Calculated properties

| Crystal | Space group | Method | Remark | Lowest plasmon energy ħω_p (highest-conductivity or averaged polarization) [eV] |
|---|---|---|---|---|
| AgPd2Al5O10H2 | R-3m | r2SCAN, for the best-conducting or the mean polarisation | above a zero of ε1 at 1.53 eV that is too damped to count | 23.05 |